[DFT (r2SCAN)] orthorhombic BaY2NiO5 (space group Immm), (0 1 3) facet: surface energy per unit area = 1.06 J/m2
[DFT (r2SCAN)] rhombohedral Bi3O3S (space group R-3), (11-26) facet: surface energy per unit area = 0.27 J/m2
[DFT (r2SCAN)] triclinic CdZn3Au2Ga2S8 (space group P1), (0 1 1) facet: surface energy per unit area = 0.24 J/m2
[DFT (r2SCAN)] tetragonal LiY2AlO (space group P4/mmm), (2 1 1) facet: surface energy per unit area = 1.33 J/m2
[DFT (r2SCAN)] cubic Mg4Rh7As6 (space group Im-3m), (1 1 1) facet: surface energy per unit area = 1.15 J/m2
[DFT (r2SCAN)] triclinic Ca2La2MgTi3O12 (space group P1), (1 1 1) facet: surface energy per unit area = 1.34 J/m2
[DFT (r2SCAN)] tetragonal Zr10NiSnSb4 (space group I422), (4 1 1) facet, nonmagnetic calculation: surface energy per unit area = 1.55 J/m2
[DFT (r2SCAN)] beta-AgGaO2, (2 1 0) facet: surface energy per unit area = 1.02 J/m2
[DFT (r2SCAN)] cubic Ga7AlP8 (space group F-43m), (3 1 1) facet: surface energy per unit area = 1.16 J/m2
[r2SCAN+rVV10] Pd5AlI2 (space group I4/mmm), (001) surface: surface energy per unit area = 0.20 J/m2
[DFT (r2SCAN)] orthorhombic BaAg3Al5 (space group Cmcm), (0 2 1) facet: surface energy per unit area = 0.98 J/m2
[r2SCAN+rVV10] RbIF4 (space group I4/mcm), (001) surface: surface energy per unit area = 0.28 J/m2